Calculated properties

Task: estimate the HSE result for Cd5S3SeTe [#8].
Answer: calculated widest gap near the Fermi level 0.668 eV and calculated gap between filled and empty levels 0.668 eV

Q: What does LDA give for AsO8PSc2 [#119]?
A: The hole mass (harmonic mean over directions) is 2.743 m_e and the energy of mixing from ScPO4 and ScAsO4 in the I41/amd structure is 6.244 meV/atom.